Calculated properties

r2SCAN gives a (111)-oriented surface of Li3Zn4AsS8 (P-4) a surface energy of 0.42 J/m2.
r2SCAN predicts that the (10-1) surface of BaSr7Zn8O16 (Pm) has a surface energy of 0.93 J/m2.
r2SCAN predicts that a (0001)-oriented surface of Hg2Hf2Zr2N3 (P-3m1) has a surface energy of 0.82 J/m2.
r2SCAN gives a (201)-oriented surface of BaNd2CuO5 (P4/mbm) a surface energy of 1.23 J/m2.
r2SCAN+rVV10 predicts that a (100)-oriented surface of CdVO3Cl (Pnma) has a surface energy of 0.17 J/m2.
r2SCAN predicts that the (101) surface of LuZnAsO (P4/nmm) has a surface energy of 0.95 J/m2.
r2SCAN predicts that the (100) surface of SrZn12 (Ima2) has a surface energy of 1.02 J/m2.
r2SCAN+rVV10 predicts that a (111)-oriented surface of GeS2 (germanium disulphide) (I-43m) has a surface energy of 0.40 J/m2.